r2SCAN gives the nearest metal to an H on metal at an O vacancy holding one H (charge +1) in amorphous InGaZnO4 (cooled at 3 K/ps) (remark: such values missed their lab check, which had only other elements; a learned potential made the glass; some sites include a lasting rearrangement of the glass) an unsigned ¹¹⁵In QCC (C_Q), avg. of 5 In sites of 225 MHz, a smallest absolute ¹¹⁵In quadrupole coupling constant C_Q among 5 sites where the atom is In of 166 MHz, a max. absolute ¹¹⁵In QCC (C_Q, 5 In sites) of 346 MHz and a SD (1σ) of abs(C_Q) for ¹¹⁵In over 5 In sites of 72 MHz.